Simulation summary

With HSE06, we obtain for dibarium trisilicate (Ba2Si3O8) (space group P21) (remark: doubtful) a hole effective mass (harmonic mean over directions) of 5.136 m₀. Calculations on Sc2CuAgO4 (space group P-6m2) with PBEsol yield an E_form of -2.39 eV per atom. With HSE06, we obtain for Sr3Ga2Cu2O5Se2 (space group I4/mmm) a computed bandgap energy of 1.10 eV. With PET-OMAD-S (machine-learned potential), we obtain for Ti3Al7 (space group C2/m) ((001) biaxial strain, ε∥ = -3.6%, ε⊥ = 0) a strain-induced change in total energy of 34.73 meV atom⁻¹ and a ⟨σ∥⟩ (tension positive) of -10.97 GPa. With PBEsol, we obtain for HfPd4Al3 (space group R-3m) (ε_biax = -3% in the (0001) plane) a mean atomic volume of 14.9 Å3/atom. Calculations on Sc2ZrPd (space group P4/mmm) with MS2 yield an E_form of -0.42 eV per atom. With MACE-MPA-0 (machine-learned potential), we obtain for SrNiPdInSi (space group Pma2) an E_form of -0.57 eV per atom. Calculations on PbCdSe2 (space group P3m1) with HSE06 yield a computed minimum direct band gap of 1.868 eV and a hole effective mass (harmonic mean over directions) of 0.965 m₀. Calculations on Nb2MnFeIr2Al2 (space group P-4m2) with LDA yield an E_form of -0.54 eV per atom. Calculations on Ti3Ag2Al (space group P4/mmm) with PBEsol yield a lowest zone-center optical phonon frequency (negative if imaginary) of 82.58 cm^-1. With rev-vdW-DF2, we obtain for HfSn2PtSe8 (space group P2/m) a computed bandgap energy of 0.00 eV. With HSE06+D3, we obtain for C4H16B5NO11 (space group P1) (ε_biax = +1.5% in the (001) plane) a CBM effective mass of 0.73 m₀. Calculations on PdAu3Sn6 (space group P3m1) (-0.8% biaxial strain in the (0001) plane) with PBEsol yield a mean atomic volume of 22.9 Å3/atom. Calculations on KRhF6 (space group R-3) with r2SCAN yield a theoretical density of 3.765 g/cm³ and an average distance from each atom to its closest neighbor of 1.991 angstrom. Calculations on Sn2Ge2Pb3 (space group R3m) with PBEsol yield an E_form of 0.21 eV per atom. With HSE06, we obtain for a two-dimensional crystal of Sn2SeTe (+2% in-plane biaxial strain) a CBM effective mass of 0.18 m₀. Calculations on C14H12N2S4 (space group P-1) (at 2 GPa) with r2SCAN+D4 yield a hole effective mass (harmonic mean over directions) of 2.797 m₀. With PBEsol+SOC, we obtain for CuInSTe (space group R3m) a density of electronic states g(E) within roughly 0.2 eV on either side of the Fermi level of 0.266 states/eV per atom. With M11-L, we obtain for CaSbO3 (space group C2/m) a hole effective mass (harmonic mean over directions) of 1.196 m₀. Calculations on Hf3FeRh2 (space group P4/mmm) (ε_biax = +2.4% in the (001) plane) with PBEsol yield a density of electronic states g(E) within roughly 0.2 eV on either side of the Fermi level of 0.813 states/eV per atom, a spin polarisation of the electronic states near the Fermi level of 10.95 %, a maximum local spin moment of 0.903 μB and a ⟨σ∥⟩ (tension positive) of -0.469 GPa. Calculations on Cu2Au3Sb (space group Cmmm) with PBEsol yield a lowest zone-center optical phonon frequency (negative if imaginary) of 36.34 cm^-1. With r2SCAN, we obtain for Ba4Cu2Au (space group P1) (P1 atomic arrangement) a density of electronic states g(E) within roughly 0.4 eV on either side of the Fermi level of 0.779 states/eV per atom and an energy per atom referenced to the C2/m atomic arrangement of -3.570 meV atom⁻¹. Calculations on SrAlB2O6 (space group R-3) (at 4 GPa) with r2SCAN yield a mean atomic volume of 10.4 Å3/atom. Calculations on dititanium carbide (Ti2C) (space group P-3m1) with PET-MAD-S 1.6 (machine-learned potential) yield a c11 of 315.3 GPa, a c12 of 88.86 GPa, a c13 of 50.32 GPa, a c33 of 284.2 GPa and a c44 of -23.83 GPa.